Simulation summary

r2SCAN on HSE06 geometries gives the vacancy–Sc complex (v_Mg–Sc_Mg) in rock-salt MgO (charge +2, spin 3/2, about C2v symmetry, nucleus: Mg with 6 O at 2.01 to 2.24 Å, 2.24 Å from the atom with the most spin, mean of 2 alike) a ²⁵Mg quadrupolar coupling constant C_Q of 4.08 MHz and an integrated spin magnetization in the atom's Voronoi volume of 0.005 electrons.